* CdZnSi<sub>2</sub>O<sub>6</sub> in R3, #146, +1% uniaxial strain along [1-100]: DFT-PBE electron band mass 0.32 m_0
* Sc3Al2N5 in C2/m, +3% biaxial strain in the (100) plane: PET-OMAD-S (machine-learned potential) total energy per atom referenced to zero strain 24.79 meV per atom, ⟨σ<sub>∥</sub>⟩ (tension positive) 12.35 GPa
* MgCd2Zn2S5 in R3m, at 2 GPa: DFT-PBE ΔV/V -3.159 %
* VO<sub>2</sub> (vanadium dioxide) in I4/mmm, #139: DFT-PBE near-Fermi-level density of states (DOS, window half-width ≈ 0.4 eV) 0.398 states/eV per atom, electron spin polarization in an energy window around E<sub>F</sub> 73.91 %, largest local spin magnetic moment μ<sub>spin</sub> 1.096 μ_B
* ScBi<sub>2</sub>FeO<sub>6</sub> in R3, #146: MACE-MPA-0 (machine-learned potential) (remark: without LO-TO splitting) top zone-centre optical mode 601 1/cm
* CsCl-type CoFe: DFT-PBEsol near-Fermi-level density of states (DOS, window half-width ≈ 0.2 eV) 0.635 states/eV per atom, ⟨v<sub>F</sub>⟩ 4.185 10⁵ m/s, electron spin polarization in an energy window around E<sub>F</sub> -50.72 %, largest local spin magnetic moment μ<sub>spin</sub> 2.822 μ_B; vs measured: ordered moment = 2.9 μB (for Fe, ordered alloy, neutron diffraction and magnetometer)
* MgTi in R-3m, #166, on the lattice of MgHf: DFT-r2SCAN (remark: without LO-TO splitting) top zone-centre optical mode 216 1/cm
* ordered SnS<sub>0.5</sub>Se<sub>0.5</sub> in Pmmn, #59: DFT-PBE (remark: without LO-TO splitting) top zone-centre optical mode 174 1/cm
* SnPbSi<sub>14</sub> in P-42m, #111: GFN1-xTB (tight binding) C<sub>44</sub> 44.61 GPa
* Ag<sub>3</sub>As (silver arsenide) in Pmm2, #25, +1% biaxial strain in the (001) plane: DFT-r2SCAN near-Fermi-level density of states (DOS, window half-width ≈ 0.2 eV) 0.300 states/eV per atom, ⟨v<sub>F</sub>⟩ 7.460 10⁵ m/s, total energy per atom referenced to zero strain 1.025 meV per atom, ⟨σ<sub>∥</sub>⟩ (tension positive) 0.887 GPa
* ZnSnO<sub>2</sub> in Pm, #6: DFT-PBE cell volume per atom 16 A^3/atom
* ordered Cd<sub>0.25</sub>Zn<sub>0.75</sub>O in Cm, #8: DFT-PBEsol formation enthalpy -1.3 eV/atom
* ordered HgSe<sub>0.5</sub>Te<sub>0.5</sub> in R3m, #160, +3% biaxial strain in the (10-10) plane: DFT-PBEsol cell volume per atom 32 A^3/atom
* Ge<sub>6</sub>TeSe<sub>5</sub> in Cm, #8: HSE06@PBE (remark: doubtful: the step to a band edge, which was taken from another method's bands, may not hold here) computed minimum direct band gap 0.407 eV
* Al2SeS in R3m, -1.2% biaxial strain in the (0001) plane: PBE+D4 electron band mass 0.48 m_0
* cubic cesium hexafluoroaluminate, +1% uniaxial strain along [110]: DFT (LDA) computed minimum direct band gap 6.298 eV
* TiNi<sub>4</sub>Al in F-43m, #216: MACE-MPA-0 (machine-learned potential) cell volume per atom 12 A^3/atom
* ordered Hf<sub>0.75</sub>Zr<sub>0.25</sub>Se<sub>2</sub> in P-4m2, #115: LAK (remark: doubtful) hole eff. mass (directional harmonic avg.) 0.330 m_0
* GeS2 in Ibam, +2.4% biaxial strain in the (001) plane: SCAN electron band mass 0.70 m_0
* ordered Ca<sub>0.25</sub>Sr<sub>0.75</sub>O<sub>2</sub> in R-3, #148: SevenNet-l3i5 (machine-learned potential) C<sub>11</sub> 105.1 GPa, C<sub>12</sub> 70.84 GPa, C<sub>13</sub> 50.76 GPa, C<sub>33</sub> 113.9 GPa, C<sub>44</sub> 5.10 GPa
* KTaS3 in R3c: DFT-PBE (remark: doubtful) direction-averaged optical dielectric constant 10.32, polarization-averaged long-wavelength refractive index 3.213
* PdTe2, sheet: optB88-vdW VBM depth below vacuum 5.3 eV
* B2 NiMn in Pm-3m, #221: DFT-PBEsol (remark: without LO-TO splitting) top zone-centre optical mode 257 1/cm
* β-Sn3N4 in P63/m, -2% biaxial strain in the (11-20) plane: DFT-PBE cell volume per atom 17 A^3/atom
* Ag<sub>2</sub>Cu<sub>2</sub>Al in Immm, #71, +2.4% biaxial strain in the (100) plane: DFT-PBE near-Fermi-level density of states (DOS, window half-width ≈ 0.2 eV) 0.270 states/eV per atom, total energy per atom referenced to zero strain 6.699 meV per atom, ⟨σ<sub>∥</sub>⟩ (tension positive) 3.117 GPa
* germanium-II: PET-MAD-S 1.6 (machine-learned potential) shear modulus (VRH average) 36.24 GPa, Young's modulus (Voigt–Reuss–Hill average) 93.54 GPa, structural energy difference relative to the P43212 form 167.8 meV per atom, ν<sub>VRH</sub> 0.290, aggregate compressional wave velocity V<sub>P</sub> 4.363 km/s, polycrystalline shear wave velocity 2.371 km/s; vs measured: Ge (Fd-3m): shear modulus = 56.4 GPa (isotropic-solid value), Young's modulus = 132 GPa, Poisson's ratio = 0.273 (300 K), longitudinal speed of sound = 5400 m/s; Ge (cubic, Fd-3m): transverse speed of sound = 3.207 km/s (0 K)
* Si<sub>4</sub>Ge<sub>5</sub>C in R3m, #160: DFT-PBE (remark: doubtful: it includes the strain energy of another functional's geometry) formation enthalpy 0.3 eV/atom
* Mg<sub>2</sub>ScTa in Pmm2, #25, +1% biaxial strain in the (001) plane: MACE-MPA-0 (machine-learned potential) total energy per atom referenced to zero strain 1.389 meV per atom, ⟨σ<sub>∥</sub>⟩ (tension positive) 1.072 GPa
* Pb<sub>2</sub>FeTaO<sub>6</sub> (lead iron tantalate) in Fm-3m, #225, +3% uniaxial strain along [111]: DFT-r2SCAN (remark: not the ground state) cell volume per atom 13 A^3/atom
* MnFeSb in P4/nmm, #129: DFT (LDA) net magnetic moment μ 0.0 μB per atom
* PdPb<sub>4</sub> in Ccce, #68, -0.5% uniaxial strain along [010]: DFT-PBEsol (remark: doubtful) near-Fermi-level density of states (DOS, window half-width ≈ 0.2 eV) 0.505 states/eV per atom, total energy per atom referenced to zero strain 0.156 meV per atom
* ordered Ga<sub>0.75</sub>Al<sub>0.25</sub>N in Cm, #8, Cm order with 42% unlike pairs: PET-MAD-S 1.6 (machine-learned potential) cell volume per atom 11 A^3/atom